Simulation summary

We ran ωB97M(2)//PBE0-D3(BJ) on the gas-phase reaction CH2ICHO → CH2CHO + I and found that its 298 K enthalpy of reaction is 200.2 kJ mol⁻¹. We ran ωB97M-V//PBE0-D3(BJ) on the gas-phase reaction Al(N(CH3)2)2(acac) → Al(CH3C(O)CHC(CH2)O)(N(CH3)2) + HN(CH3)2 (acac: acetylacetonate) (remark: not checked against measurements) and found that its 298 K enthalpy of reaction is 179.6 kJ mol⁻¹.